## decomposition of surface-bound CHNH to surface-bound CNH and hydrogen adatom on Ru(101̄5)
RPBE//rev-vdW-DF2 results
remark: not checked against measurements
reaction energy with each species adsorbed separately: -0.63 eV

## c-C5* → CCCCC* step on the Mo (321) facet, ring-C5: a ring of bare carbon atoms
rev-vdW-DF2 results
remark: not checked against measurements
reaction energy with each species adsorbed separately: -1.94 eV